Calculated properties

Calculations on Sn3Se4Te2 in No. 156 (at 1 GPa) with r2SCAN+D3(BJ) yield a change in volume of -3.150 %.
Calculations on Co2ZrP2 in No. 164 (at 4.5 GPa) with DFT (r2SCAN) yield a change in volume of -2.268 %.
With DFT (PBEsol), we obtain for CrCaO4 in No. 141 (at 5 GPa) a change in volume of -5.388 %.
With DFT (r2SCAN), we obtain for WPbBaO6 in No. 149 (at 2 GPa) a change in volume of -2.728 %.
With DFT (r2SCAN), we obtain for Ca2Au2PSb in P3m1 (at 3 GPa) a change in volume of -4.946 %.
With DFT (r2SCAN), we obtain for wurtzite GaP in P63mc (at 2 GPa) a change in volume of -2.158 %.
With r2SCAN+D3(BJ), we obtain for Ti3S3Se2Te in R3 (at 2 GPa) a change in volume of -5.013 %.
Calculations on GaBP2 in P-4m2 (at 2 GPa) with DFT (r2SCAN) yield a change in volume of -1.618 %.